Simulation summary

crystal & symmetry & system & functional & theoretical band gap Eg [eV] \\
\hline
Nb2Ni4Al3Ge3 & I4/mmm & at 5 GPa & HSE06 & 0.00 \\